Calculated properties

Cd2Cl3F in C2/m | r2SCAN+rVV10 | fluorine electric field gradient (Vzz) -5.86 ×10²¹ V/m² | F-site field-gradient asymmetry parameter 0.19
AsAuSe in P21/c | r2SCAN+rVV10 | arsenic electric field gradient (Vzz) 17.2 ×10²¹ V/m² | As-site field-gradient asymmetry parameter 0.59 | As quadrupolar coupling magnitude 129 MHz | position of the highest-frequency peak in the arsenic NQR spectrum 68.3 MHz | selenium electric field gradient (Vzz) -18.6 ×10²¹ V/m² | Se-site field-gradient asymmetry parameter 0.87